Formula  System  Method  Remark  Result
gas-phase dissociation BMe2(NCO) → BMe(NCO) + CH3  -  CCSD(T)//ωB97X-D3(BJ)  not checked against measurements  bond cleavage energy at 0 K 4.38 eV
Al-doped m-HfO2 (P21/c), 6.25 cat% Al, with 1.56% compensating O vacancies  in-plane lattice fixed to the polar phase's (111) plane at -2% biaxial strain, most stable orientation of this phase, one Hf30Al2O63 special quasirandom structure  r²SCAN+rVV10  the monoclinic phase is strongly distorted  effective coordination number of Al 5.0; mean interatomic distance from Al to its bonded neighbors 1.897 Å; effective coordination number of Hf 6.3; mean interatomic distance from Hf to its bonded neighbors 2.103 Å; effective coordination number of O 3.2; mean interatomic distance from O to its bonded neighbors 2.091 Å